Calculated properties

Formula	Symmetry	Theory	Volume per atom [Å³/atom]
Al3NiIr2Ti3	P-62m	MACE-MPA-0 (machine-learned potential)	14.8